DFT results

crystal  case  theory  bond length r(O-H) at the H bearing the most positive charge [Å]  vibrational zero-point energy [kJ/mol]  Ni coordination number
aqueous [Ni(C3H10N2)(H2O)4]²⁺  octahedral, triplet, ligand bound by 2 amine N; ligand, in any protonation state: 1,3-diaminopropane  B3LYP-D4/C-PCM with no outer waters  0.971  639.4  6